First-principles data

| Formula | Space group | Theory | Remark | Top optical phonon [cm-1] |
|---|---|---|---|---|
| barium gold arsenide Ba2AuAs | #225 | PBEsol | without LO-TO splitting | 106 |